We ran HSE on a (0 0 1)-oriented surface of sodium calcium bismuth oxide Na3Ca2BiO6 (No. 70) (14.9-Å-thick slab) and found that its ⟨d_NN⟩ is 2.219 Å, its geometric slab thickness excluding atomic radii is 13.13 Å and its min. internuclear distance is 2.076 Å.
When a (11-20)-oriented surface of ordered CdS0.5Te0.5 (No. 160) (4.4-Å-thick slab) is calculated with r²SCAN, the ⟨d_NN⟩ is 2.549 Å, the geometric slab thickness excluding atomic radii is 3.084 Å and the min. internuclear distance is 2.471 Å.